First-principles data

Compound  Symmetry  Case  Theory  Remark  Result  observed
Zr2GaN(11-20) slab  R3m, rhombohedral  4.8 Å film  r2SCAN meta-GGA  -  surface energy 1.79 J/m²  -
KRhSe2(10-10) slab  P-3m1, trigonal  16.5 Å film  optB88-vdW  -  electron affinity 2.53 eV  -
Hf5Fe2Au  I4/mcm, tetragonal  neutral gold-site vacancy, 32-atom cell  rev-vdW-DF2  -  density of states within about 0.4 eV of the Fermi level 0.899 states/eV per atom  -
SrMg2PtGe  I4mm  -  DFT (PBEsol)  without LO-TO splitting  highest zone-center phonon 280 cm⁻¹  -
A15 Mo3Ge  Pm-3n  Cu substituting for Ge, 1 in 8  HSE06 hybrid DFT  doubtful  substitution energy 1.04 eV  -
Sr3Hf3HO8  I4/mcm, tetragonal  middle pair  DFT-LDA  -  largest spin moment on one atom 0.000 μB  -
LuPdAl  P31m, trigonal  substitutional nickel impurity at the palladium site (6-fold site), 1 in 9  r2SCAN meta-GGA  -  substitution energy 0.67 eV  -
TiSi3C4(0 1 0) slab  Cm, monoclinic  4.7 Å film  r2SCAN+D3(BJ)-ATM  -  ionization energy 4.83 eV  -
InAl5As5Sb  Cm, monoclinic  neutral interstitial hydrogen atom, 36-atom cell  r2SCAN meta-GGA  -  largest shift of a host atom 0.523 Å  -
Co3Al4  R-3m  (0001) surface, 12.8 Å film  DFT-LDA  -  work function 4.46 eV  -
Ca8PtIn2  C2/m, monoclinic  -  DFT (PBEsol)  -  volume 30.4 Å³ per atom  -
Sc2FeIn  P4/mmm  -  DFT (PBEsol)  -  formation energy -0.37 eV per atom  -
Fr2RbNbTe4  I-42m, tetragonal  -  PET-MAD-S 1.6 (machine-learned potential)  -  lowest optical phonon at the zone centre (negative if imaginary) 21.66 cm⁻¹  -
Co2ZnSn4(10-11) slab  R-3m, rhombohedral  10.8 Å film  HISS  -  density of states within about 0.2 eV of the Fermi level 0.362 states/eV per atom  -
HgZn2SSe2  Pm, monoclinic  neutral zinc-site vacancy (site 1 of 4), 24-atom cell, from the pure elements  r2SCAN meta-GGA  -  formation energy 3.45 eV  -
Ag2H2F5  Immm  (100) surface, 7.1 Å film  DFT (PBEsol)  -  ionization energy 7.16 eV  -
CdSnAsSb  I2_12_12_1, orthorhombic  -  r2SCAN meta-GGA  -  calculated gap between filled and empty levels 0.000 eV  -
Sc2Sb  -  (101) film, about 7 Å thick, with Cu for the outermost Sc  HSE06 hybrid DFT  -  density of states within about 0.2 eV of the Fermi level 0.245 states/eV per atom  -
Mo2VSe2Te4  P3m1, trigonal  -  r2SCAN+rVV10  -  lattice constant a 3.480 Å; lattice constant c 21.19 Å  -
Sc2FeIr5B2  P4/mbm, tetragonal  substitutional gallium impurity at the boron site, 1 in 8  r2SCAN meta-GGA  -  density of states within about 0.4 eV of the Fermi level 0.304 states/eV per atom; spin polarisation near the Fermi level 2.62 %; net spin moment of the cell 18.25 μB; largest spin moment on one atom 3.436 μB  -
Rb2ZnTe2  Ibam, orthorhombic  substitutional selenium impurity at the tellurium site, 1 in 12  DFT (PBEsol)  -  substitution energy -0.37 eV  -
Hf2Zr2V3Fe3W2  R3m  -  DFT (PBEsol)  -  magnetic moment 0.19 μB per atom  -
Pd6In3Sn5  Cm  -  r2SCAN meta-GGA  -  density of states within about 0.4 eV of the Fermi level 0.352 states/eV per atom; energy of mixing from Pd3In4 and Pd3Sn4 in the C2/m structure -17.29 meV/atom  -
FeCoB2  Amm2  -  RPA@PBEsol  doubtful: it includes the strain energy of another functional's geometry  energy of mixing from FeB and CoB in the Cmcm structure 10.80 meV/atom  -
tetragonal SrHfO3  -  substitutional molybdenum impurity at the strontium site, 1 in 8  HSE06 hybrid DFT  doubtful  calculated widest gap near the Fermi level 1.871 eV  undoped SrHfO3 (cubic perovskite, Pm-3m): band gap 6.1 eV
CaScTaIr2  I-4m2  (100) surface, 6.5 Å film  HSE06 hybrid DFT  -  work function 3.71 eV  -
CsKZnSn  P2_1/m, monoclinic  -  CAM-B3LYP  doubtful  calculated widest gap near the Fermi level 3.066 eV; calculated gap between filled and empty levels 3.066 eV  -
B19 VPt(0 0 1) slab  -  14.2 Å film  MEAM (force field)  -  surface energy 2.36 J/m²  -
Mo2GaC MAX phase  P6_3/mmc, hexagonal  -  AM05  -  density of states within about 0.4 eV of the Fermi level 0.592 states/eV per atom  -
Ge  P43212  W substituting for Ge (site 1 of 2), 1 in 48  DFT (PBEsol)  doubtful: the moment doesn't fit the electron count, so bands are partly filled on this k-mesh  net spin moment of the cell 1.245 μB; largest spin moment on one atom 0.692 μB  -
Mg5Sn2  Ibam  (110) surface, 13.1 Å film  r2SCAN+rVV10  doubtful  work function 3.59 eV  -
La5Zn2Sn  I4/mcm  -  r2SCAN+SOC  -  density of states within about 0.4 eV of the Fermi level 1.091 states/eV per atom  -